ordered inverse spinel magnesium orthostannate (P4₁22) | r2SCAN | in-plane electron effective mass m*ab 0.35 m₀ | electron effective mass along [001] 0.36 m₀
BiCmBr₆ (C2) | r2SCAN+rVV10 | Bi 6s electron count per atom (filled states) 2.0 | VBM-referenced center of mass of the occupied Bi 6s partial DOS -9.22 eV | Bi 6p electron count per atom (filled states) 2.0 | number of electrons in occupied 6d states per curium atom 1.7 | number of electrons in occupied 5f states per curium atom 7.1 | centre of the filled Cm 5f band with respect to the valence band maximum -1.92 eV
scandium monoantimonide (Pm3̄m), recoil-free γ-ray resonance absorption by antimony-121 | r2SCAN | δIS (Sb, rel. to InSb) -0.17 mm/s | eQV_zz(Sb) 0.00 mm/s
Cr1 Ni5 O24 P6 (R3) | r2SCAN+U | in-plane electron effective mass m*ab 10 m₀